According to HSE06, BiSc6As2P3 in C2/m has a calculated energy gap including spin-orbit interaction of 0.00 eV.

At the r2SCAN level, SrIr2P2 in C2/c shows a calculated energy gap including spin-orbit interaction of 0.00 eV.

According to r2SCAN, NbTa2Sc3C6 in C2/m has a calculated energy gap including spin-orbit interaction of 0.00 eV.

According to r2SCAN, RuMnZrHf in P4mm has a calculated energy gap including spin-orbit interaction of 0.00 eV.

According to r2SCAN+rVV10, NbI2Cl5 in I4mm has a calculated energy gap including spin-orbit interaction of 0.00 eV.

According to r2SCAN, AuY4O7 in C2/m has a calculated energy gap including spin-orbit interaction of 0.00 eV.

At the r2SCAN level, Sn2InNi8 in Immm shows a calculated energy gap including spin-orbit interaction of 0.00 eV.

According to r2SCAN, Au7Ag2Cu2 in Imm2 has a calculated energy gap including spin-orbit interaction of 0.00 eV.

At the r2SCAN level, IrNi2Co7 in C2/m shows a calculated energy gap including spin-orbit interaction of 0.00 eV.

According to r2SCAN, TaTi5 in P-62m has a calculated energy gap including spin-orbit interaction of 0.00 eV.

At the r2SCAN+rVV10 level, Th4RhTe2Se in P2/m shows a calculated energy gap including spin-orbit interaction of 0.00 eV.

At the r2SCAN level, Ga5IrSc in P4/mmm shows a calculated energy gap including spin-orbit interaction of 0.00 eV.